Q: What does LAK on r2SCAN geometries give for an O atom (bonded to 3 Ga; 2.90 Å from the defect) at interstitial H (charge -1; as a hydroxyl; nearest metals Ga at 2.4 Å, Ga at 2.5 Å, Ga at 2.6 Å, Ga at 3.0 Å and In at 3.1 Å) in amorphous indium gallium zinc oxide with an atomic ratio of In:Ga:Zn = 1:4:1 (remark: such values missed their lab check; a learned potential made the glass; metals trap two of the electrons, and in HSE06 such forms are almost never as stable as charge +1)?
A: The quadrupole coupling C_Q of ¹⁷O is 4.71 MHz.

Task: estimate the HSE06 on r2SCAN geometries result for an O atom (bonded to 1 Ga and 3 Zn; 2.90 Å from the defect) at interstitial H (charge -1; as H on metal; nearest metals Ga at 1.6 Å, Zn at 1.7 Å, Zn at 2.8 Å, Ga at 3.1 Å and Zn at 3.4 Å) in a-Ga-Zn-O (cation ratio Ga:Zn = 1:2) (remark: such values missed their lab check; a learned potential made the glass; usually not the lowest form at this charge; includes a lasting rearrangement of the glass).
Answer: quadrupole coupling C_Q of ¹⁷O -2.50 MHz

Task: estimate the r2SCAN with semicore states result for an O atom (bonded to 1 In and 2 Ga at 1.86 to 2.18 Å) in a-In-Ga-O (cation ratio In:Ga = 1:2) (pristine structure from quench run 7) (remark: such values missed their lab check; a learned potential made the glass).
Answer: quadrupole coupling C_Q of ¹⁷O 5.22 MHz

Task: estimate the r2SCAN result for an O atom (bonded to 2 Ga and 1 Zn; to 1 Ga and 2 Zn without the defect; 2.57 Å from the defect) at an O vacancy (charge +2; the missing O was bonded to 3 Ga; nearest metals Ga at 1.9 Å, Ga at 2.6 Å, Ga at 2.8 Å, Ga at 3.0 Å and Ga at 3.0 Å) in amorphous Ga-Zn oxide (Ga:Zn = 5:1) (remark: such values missed their lab check; a learned potential made the glass; includes a lasting rearrangement of the glass).
Answer: quadrupole coupling C_Q of ¹⁷O 5.96 MHz and field-gradient asymmetry η 0.58